Calculated properties

| compound | case | theory | remark | result |
|---|---|---|---|---|
| interstitial O at the asymmetric 52.2° grain boundary (3 -4 0)/(2 -11 10) (Σ75) in fcc Ir | site ranked 3 of 132 from the most stable by a learned potential, 0.9 solute atoms per nm² | PBEsol + Landauer transport | the same calculation in r2SCAN missed its lab check on pure metals' clean boundaries | specific resistance added to the clean boundary's 0.068 fΩ m²; specific resistance 0.640 fΩ m²; mean electron reflection probability (incident from the (3 -4 0) grain) 57.0 %; mean electron reflection probability (incident from the (2 -11 10) grain) 56.4 %; Landauer conductance per area 0.8852 ×10¹⁵ S/m² |
| interstitial fluorine impurity at a Σ5 [001](310) symmetric tilt boundary in NiAl (CsCl structure) | solute coverage 3.86 atoms/nm² | r2SCAN + Landauer transport | this method missed its lab check on pure metals' clean boundaries; the solute changed the boundary's structure | specific resistance added to the clean boundary's 0.57 fΩ m²; specific resistance 1.14 fΩ m²; mean electron reflection probability 53.4 %; Landauer conductance per area 0.4662 ×10¹⁵ S/m² |
| Mn impurity in a Σ5(001) twist boundary of FCC Rh | replacing Rh, 2.77 solute atoms per nm² | r2SCAN + Landauer transport | this method missed its lab check on pure metals' clean boundaries; what a magnetic solute adds depends strongly on the functional; may not be converged | specific resistance added to the clean boundary's 0.103 fΩ m²; specific resistance 0.501 fΩ m²; mean electron reflection probability 54.4 %; Landauer conductance per area 1.085 ×10¹⁵ S/m² |
| B at the Σ5 (310)[001] symmetric tilt grain boundary in bcc Mo | interstitial, 3.19 solute atoms per nm² | r2SCAN + Landauer transport | this method missed its lab check on pure metals' clean boundaries; the solute changed the boundary's structure | specific resistance added to the clean boundary's 0.281 fΩ m²; specific resistance 0.947 fΩ m²; mean electron reflection probability 53.7 %; Landauer conductance per area 0.5674 ×10¹⁵ S/m² |